Computed values

The band of the antisymmetric N-C stretch of CH3 bonded to N (mixed with the skeletal bend at Ga bonded to N and three O; one mode per cell) at the reacting site after the step SiMe3(NMe2) → SiMe3* + NMe2* on β-Ga2O3(010) with no adsorbed species (1.4 nm² supercell) was studied in rev-vdW-DF2 (remark: such values missed their lab check in r2SCAN+rVV10; the product may have lower forms), where its harmonic wavenumber equals 1005 cm-1.
Within DD-r²SCAN, a B–vacancy defect pair (BC–VSi) in 4H-CSi [P63mc] (Si_h–C_k site pair, total magnetization 2 μ_B (q = -1) and 1 μ_B (q = -2)) (remark: the same atoms are lower as another defect) is found to have a mass-weighted displacement ΔQ between the charge states (-1/-2) of 0.85 amu^½ Å and a largest displacement of an atom between the charge states (-1/-2) of 0.06 Å.
the aqueous reaction in which H2O2 combined with NH3 oxidizes the silicon–silicon bond of SiH2(OH)-SiH3 (a molecular model of silicon) (3 more explicit waters, c(etchant) = 1 mol/L, etchant preassembled, oxidation in multiple steps) was studied in ωB97M-V/SMD//B3LYP-D4 (remark: this method missed its lab check), where its Gibbs energy of the reactant complex relative to the separated reactants (25 °C) equals 20.6 kJ/mol, its Gibbs energy of the first transition state relative to the separated reactants (Si-O forms and H transfer, 25 °C) equals 37.5 kJ/mol, its Gibbs energy of the intermediate relative to the separated reactants (adduct, 25 °C) equals 32.2 kJ/mol, its Gibbs energy of the second transition state relative to the separated reactants (Si-O forms, Si-Si breaks, O-O breaks and H transfer, 25 °C) equals 51.1 kJ/mol and its Gibbs energy of the product complex relative to the separated reactants (25 °C) equals -518.2 kJ/mol.
Within rev-vdW-DF2, an ordered monolayer of the thiol C6HF5S (R-SH → RS* + ½ H2, R = pentafluorophenyl) on bare (110)-oriented tungsten surface (areal density 4.04 nm⁻², 2-molecule supercell) is found to have a mean number of bonds to the surface of 3.5 per molecule and a mean bond length from the molecule's S to the surface's W of 2.57 Å.
Within DFT (PBEsol), V on Ru's site at the basal ⟨a⟩ edge dislocation in Ru [P63/mmc] (Burgers vector 1/3⟨11-20⟩, line along ⟨1-100⟩, glide plane (0001), one defect per 9.3 Å of line) is found to have a distance from V to its nearest atom (at the core) of 2.43 Å, a Löwdin charge of V (at the core) of 0.33 e, a distance of its best site from the core's centre of 1.1 Å and an excess Voronoi volume of its best site in the clean core of -0.6 %.
Within hybrid DFT (HSE06), a La–Y defect pair (LaZr–YHf) in HfO4Zr [Pc] (polar orthorhombic phase, Hf and Zr in alternate (001) planes, charge -1, spin 1/2, about C1 symmetry, nucleus: Hf with 7 O at 2.02 to 2.27 Å, 4.01 Å from the atom with the most spin) (remark: this charge is never the stable one; the isotropic part lacks core polarization) is found to have an isotropic ¹⁷⁷Hf hyperfine coupling a of 12.7 MHz and an axial ¹⁷⁷Hf hyperfine coupling b (A∥ = a + 2b) of 4.83 MHz.
the reaction MoCp2Cl2* → Mo(cyclo[CCHCHCHCH])CpCl2* + H* on Mo(110) precovered with 9.1 CO per nm² (1.75 nm² cell) was studied in harmonic transition-state theory on r²SCAN+rVV10//rev-vdW-DF2 (remark: the same calculation in rev-vdW-DF2 missed its lab check on clean surfaces' barriers; any barrier to entering the layer is left out; may be too fast, as any rise to the separated fragments isn't counted), where its log10 of the reaction probability per collision from the gas (300 °C, if the layer doesn't block it) equals 0.0.
the aqueous cleavage of the Ge-Si bond of GeH2-Si on an edge of a ten-atom cage cut from silicon and capped with H, as on a (100) face, with Si elsewhere (a cluster model of SiGe) by water (3 further explicit waters, in pure water, direct path with no adduct) was studied in PBE0-D3(BJ)/SMD//B3LYP-D4 (remark: this method missed its lab check; in ωB97M-V/SMD it lies below a neighboring minimum, so is no barrier from that side), where its Gibbs energy of the second transition state relative to the separated reactants (H transfer, 25 °C) equals 155.2 kJ/mol.
Within HSE06 ΔSCF on r²SCAN+rVV10 geometries, a C atom (in C5H7O2; bonded to H and 2 C) of reacted acetylacetone (enol) (split into C5H7O2 (on Hf) and H (on O)) on bare non-crystalline HfO2 (surface coverage 0.84 nm⁻²) (remark: not checked against measurements; one small patch, and a learned potential made the glass; other products may be lower) is found to have a core-level C 1s binding-energy shift (relative to C bonded to H and 2 C in gaseous Hacac) of 0.20 eV.
A C atom (in C12H29N3Ta; bonded to 3 H and C; one of 7 alike) of the adsorbed product of the step O-H* + Ta(NtBu)(NEt2)3 → O-Ta(NtBu)(NEt2)2* + HNEt2 on amorphous InGaZnO4 with 6.9 OH per nm² (coverage 0.86 per nm²) was studied in PBEsol ΔSCF on r²SCAN+rVV10 geometries (remark: its lab check passed, but had no case like this; one small patch, and a learned potential made the glass; the surface is metastable, as it has a lower form; the product may have lower forms), where its core-level C 1s binding energy (from the vacuum level of the adsorbate-free surface, calibrated to one measured line) equals 289.23 eV.
An O atom (bonded to 2 Ga and 1 Zn; 1.76 Å from the defect) at interstitial H (charge -1; as a hydroxyl; nearest metals Zn at 2.4 Å, Ga at 2.4 Å, Zn at 2.5 Å, Zn at 2.6 Å and Ga at 2.6 Å) in amorphous InGaZnO_x (In/Ga/Zn molar ratio 1/3/6) was studied in HSE06 on r²SCAN geometries (remark: such values missed their lab check; a learned potential made the glass; metals trap two of the electrons, and in HSE06 such forms are almost never as stable as charge +1; includes a lasting rearrangement of the glass), where its quadrupole coupling C_Q of ¹⁷O equals 5.08 MHz.
The reaction O-SiH3* + MeNH2 → O-SiH2(NHMe)* + H2 (co-reactant's ligand exchange; following O-H* + SiH3(NiPr2) → O-SiH3* + HNiPr2; the grafted Si is bonded to one O of the surface) on α-cristobalite SiO2(101) with 4.9 single silanols per nm² (1.63 nm² cell) was studied in HSE06-D3(BJ)//r²SCAN+rVV10, where its lowest unoccupied level of the slab (after the step, with any gaseous product gone, relative to vacuum) equals -1.12 eV.
(CH3)3CNH2* → (CH3)3CNH* + H* on Al-terminated Al3Ta(110) with 17.2 Al/nm² preadsorbed (1.4 nm² surface supercell) was studied in RPBE//rev-vdW-DF2, where its activation barrier from the adsorbed reactant equals 1.25 eV, its reverse activation barrier from the separately adsorbed products equals 1.32 eV, its energy of the transition state relative to the gas-phase reactant equals 0.97 eV and its energy of the transition state less that on the clean surface, both relative to the gas equals 0.11 eV.
Within hybrid DFT (HSE06), interstitial O near the Al2O3/Si(001) interface (0.6 Å into the Si from interface 2, the lower (001) face of Si against Al2O3, bonded to 2 Si at charge 0, bonded to 2 Al at charge -2) (remark: one site in one model; shallow levels aren't counted) is found to have a stable charge across the gap of Si of 0.00 e.
Within DFT (r2SCAN), a C dopant on an Al site (CAl) in corundum (Al2O3) (N↑ − N↓ equivalent to 0 μB at q = +1 and 1 μB at q = 0) (remark: such energies were too low in their lab check) is found to have a vertical emission energy if radiative (electron capture at charge +1) of 1.52 eV, a vertical photoionization energy (electron release from charge 0) of 5.41 eV, a vertical emission energy if radiative (hole capture at charge 0) of 1.74 eV and a vertical photoionization energy (hole release from charge +1) of 5.63 eV.
Within RPBE + harmonic transition-state theory, diffusion of interstitial F in Co [P63/mmc] (FM) (remark: not checked against measurements; most of the impurity would be trapped at vacancies, so a measured diffusivity would be lower) is found to have a log10 of the diffusivity in m²/s (100 °C) of -12.3, a log10 of the diffusivity in m²/s (400 °C) of -9.7, a log10 of the diffusivity in m²/s (800 °C) of -8.6, an activation energy of diffusion (Arrhenius slope at 400 °C) of 0.42 eV and a log10 of the diffusion prefactor D0 in m²/s (400 °C) of -6.6.